Simulation summary

At the DFT (r2SCAN) level, orthorhombic WPt5 (Amm2) shows an atomic volume of 15.4 A^3/atom.

At the PET-OMat-S (machine-learned potential) level, rhombohedral Nb2Mo5 (R-3m) (remark: without LO-TO splitting) shows a highest optical phonon frequency at Γ of 244 cm⁻¹.